compound	symmetry	case	functional	mean Fermi velocity [×10⁵ m/s]
rhombohedral Mo₆SbS₈	R3̄	r2SCAN-relaxed structure	r2SCAN + spin-orbit coupling	1.95
YRhSi	Pnma	r2SCAN structure, axes b < a < c	r2SCAN + spin-orbit coupling	3.94
YNiGe	Pnma	r2SCAN structure, axes b < a < c	LAK	4.27
orthorhombic Zn₅Ba	Cmcm	r2SCAN-optimized geometry, lattice parameters a > b > c	r2SCAN + spin-orbit coupling	6.02